Calculated properties

The Ba-Li pair (Ba(Hf)–Li(i)) in monoclinic hafnia (space group P21/c, No. 14) (charge 0, spin 1/2, about C1 symmetry, nucleus: Ba with 8 O at 2.37 to 3.21 Å, part of the defect, 4.41 Å from the atom with the most spin) was studied in PBEsol on HSE06 geometries (remark: this charge is never the stable one), where its quadrupole coupling constant eQV_zz/h of ¹³⁷Ba equals -110 MHz and its spin-up minus spin-down electron count in the atom's Voronoi cell equals 0.017 electrons.